First-principles data

According to DFT-r2SCAN, HZO glass (Zr:Hf = 80:20) (remark: a learned potential made the glass) has a static k value of 22.768.
According to DFT-r2SCAN, amorphous Ge22Te43S35 (remark: a learned potential made the glass) has a static k value of 13.429.
At the DFT-r2SCAN level, Al-Sr-Hf-La-O glass (cation ratio Al:Sr:Hf:La = 47:19:18:16) (remark: a learned potential made the glass) shows a static k value of 13.949.
At the DFT-r2SCAN level, Hf35Sc3.5O34.5N27.1 glass (remark: a learned potential made the glass) shows a static k value of 24.363.
According to DFT-r2SCAN, Si25.7La7.3B3.3O56.7N7 glass (remark: a learned potential made the glass) has a static k value of 8.199.
At the DFT-r2SCAN level, Si25.5B16.3O23.9N34.4 glass (remark: a learned potential made the glass) shows a static k value of 5.503.
According to DFT-r2SCAN, germanium-tellurium-sulfur glass (34 at.% Ge, 57 at.% Te and 9 at.% S) (remark: a learned potential made the glass) has a static k value of 24.023.
At the DFT-r2SCAN level, Y-doped HfO2 glass (6 cation % Y) (remark: a learned potential made the glass) shows a static k value of 18.192.
According to DFT-r2SCAN, La-Al-Ge-O glass (cation ratio La:Al:Ge = 40:38:22) (remark: a learned potential made the glass) has a static k value of 12.976.
At the DFT-r2SCAN level, germanium-tellurium-selenium glass (34 at.% Ge, 15 at.% Te and 51 at.% Se) (remark: a learned potential made the glass) shows a static k value of 13.399.
At the DFT-r2SCAN level, amorphous Hf61Zr21La18 oxide (remark: a learned potential made the glass) shows a static k value of 22.420.
According to DFT-r2SCAN, amorphous Nb51Ta17Ti12Te20 oxide (remark: a learned potential made the glass) has a static k value of 22.989.
At the DFT-r2SCAN level, HZO glass (Hf:Zr = 79:21) (remark: a learned potential made the glass) shows a static k value of 19.028.
According to DFT-r2SCAN, amorphous Si81Al19 oxynitride with 50% N (remark: a learned potential made the glass) has a static k value of 6.807.
At the DFT-r2SCAN level, germanium-arsenic-selenium glass (13 at.% Ge, 38 at.% As and 49 at.% Se) (remark: a learned potential made the glass) shows a static k value of 11.152.
According to r²SCAN+rVV10, silicon-tellurium glass (23 at.% Si and 77 at.% Te) (remark: a learned potential made the glass) has an ε_static of 17.5.